r²SCAN run on α-quartz SiO2 in P3221, Si-site As neighboring H at an interstitial site (As_Si–H_i), spin state with total moment 1 μB for defect charge +1 and 0 μB for defect charge 0, metastable form of the defect at charge 0 (remark: one charge is never the lowest (negative U); such energies were too low in their lab check) finished: vertical emission energy if radiative (electron capture at charge +1) = 3.55 eV, vertical photoionization energy (electron release from charge 0) = 6.58 eV, vertical photoionization energy (hole release from charge +1) = 3.06 eV